Calculations on Bi$_{2}$PdO$_{5}$ (#62) with DFT-r2SCAN yield a bismuth 6s occupation number per atom of 1.7, a Bi 6s-band center vs. VBM (occupied states) of -8.65 eV, a bismuth 6p occupation number per atom of 1.4, a Bi 6p-band center vs. VBM (occupied states) of -3.50 eV, a palladium 4d occupation number per atom of 7.8 and a Pd 4d-band center vs. VBM (occupied states) of -4.06 eV.